Calculated properties

compound & symmetry & functional & result \\
\hline
BiCaBrCl & No. 166 & HSE06 & computed band gap 1.1 eV \\
Eu2I3Br & No. 26 & r2SCAN+rVV10 & bulk modulus 27 GPa \\